Calculated properties

| compound | space group | system | functional | remark | result |
|---|---|---|---|---|---|
| MgPt2Ga | P4/mmm, #123 | - | DFT-r2SCAN | - | elastic stiffness coefficient c13 133.3 GPa; elastic stiffness coefficient c33 231.9 GPa; elastic stiffness coefficient c44 70.23 GPa; ν (Hill average) 0.320; polycrystalline longitudinal sound velocity 4.424 km s⁻¹; speed of sound (shear waves, polycrystal) 2.276 km s⁻¹ |
| Al2SiTe | I-42d, #122 | - | TASK | - | orientationally averaged effective hole mass (harmonic average) 0.305 m_0 |
| ordered GaSe0.5S0.5 | P2/m, #10 | - | DFT-HSE06 | - | theoretical band gap 2.18 eV |
| GaAl2As2Sb | Imm2, #44 | +3.6% biaxial strain in the (010) plane | DFT-PBEsol | - | strain energy per atom 25.59 meV atom⁻¹; mean in-plane stress σ∥ (positive = tensile) 4.459 GPa |
| W2GaC | R3m, #160 | on the lattice of V2GaC | DFT-r2SCAN | without LO-TO splitting | highest phonon wavenumber at q = 0 (without LO–TO splitting) 794 cm-1 |
| Hf3NbCN3 | P3m1, #156 | - | PBEsol+DMFT | - | theoretical band gap 0.00 eV |
| CaMgSe2 | R3m | - | DFT-PBEsol | - | polycrystalline longitudinal sound velocity 4.972 km s⁻¹; speed of sound (shear waves, polycrystal) 2.831 km s⁻¹; Debye temperature from elastic constants 330.2 K |
| diiron silicide (Fe2Si) | P-3m1, #164 | - | DFT-HSE06 | doubtful: the cell's symmetry or starting geometry may have kept it from a lower structure | DOS within ~0.2 eV of EF 0.431 states/eV per atom; spin polarization near the Fermi level -50.11 % |